DFT results

Within rev-vdW-DF2 on r2SCAN+rVV10 geometries, the reaction B-O + H2O → B-OH + H-O of one molecule with one B-O bond in borophosphosilicate glass with a 3:2:14 molar ratio of boron to phosphorus to silicon (model composition Si28B6P4O75) (at one 1.36 Å bond selected for low product energy, attacked B coordinated by 3 O, leaving O by 1 B and 1 Si, B–O–Si angle 149°) (remark: the same calculation in r2SCAN+rVV10 missed its lab check on reaction energies; the glass is a bond-switching model; other bonds change too) is found to have a ΔE_r with respect to the isolated gas molecule and the empty glass host (exothermic if < 0) of -0.80 eV.
Within r2SCAN+rVV10, tricarbonyl(trimethylenemethane)ruthenium adsorbed on a full inhibitor layer of butylphosphonic acid (bound by BuPO3H2 + OH* → PC4H10O3* + H2O; 5.6 per nm²), less one molecule per cell, on Cu2O(100) with 5.6 bridging OH per 100 Å² (model for the native oxide on copper) (in-plane cell area 1.43 nm²) (remark: the reference layer relaxed to a lower form) is found to have a shortest H(molecule)–H(inhibitor) distance of 2.23 Å, a z(Ru, precursor) − z(top heavy atom, undisturbed layer) of 1.5 Å and a sum of the Bader net atomic charges over the adsorbed molecule of 0.00 e.